At the optB88-vdW level, In₂PAs (space group F4̄3m) shows a total energy with respect to the R3m-ordered phase of -0.002 meV/atom.